Calculated properties

crystal & case & method & remark & result \\
\hline
m-ZrO2 & pair made of hafnium replacing zirconium and a hydrogen interstitial, charge +1, C1 symmetry, local vibrational mode: the 2nd highest of 2, a bend or wag of H across its bond to O & r2SCAN & - & harmonic isotopic shift on replacing ¹⁶O with ¹⁸O at a site 0.98 Å from the defect's H -3.2 cm-1 \\
W(110) (clean surface) & reaction [C5H14NSi]* + HfCp2Me2 → Me* + [C5H14NSi]Hf(C5H5)2Me* (HfCp2Me2 = bis(cyclopentadienyl)dimethylhafnium) at a full inhibitor layer of (dimethylamino)trimethylsilane (bound by SiMe3(NMe2) → SiC5H14N* + ½ H2; 2.0 per nm²), 1.48 nm² supercell, gas pressure 10 Pa & transition-state theory on optB88-vdW//r²SCAN+rVV10 & not checked against measurements; from a constrained structure, not a true saddle; with estimated vibrations & k_B T² d ln k/dT for the reaction from the adsorbed state at 250 °C 1.89 eV; log10 k_fwd (k_fwd in s⁻¹, adsorbed reactant) at 250 °C -8.2; log10 of the forward turnover frequency in s⁻¹ at 250 °C, neglecting the reverse reaction -15.1 \\